Nb6PtGe (Pm-3), neutral missing Pt atom (V(Pt)), supercell size: 32 atoms, reference: pure elements
functional: r2SCAN+SOC
formation energy: 4.72 eV

Bi2Te3-type In2Te3 (R-3m), Nb substituting for In, 1 in 14
functional: BEEF-vdW
remark: doubtful: it includes the strain energy of another functional's geometry
substitution energy: -0.22 eV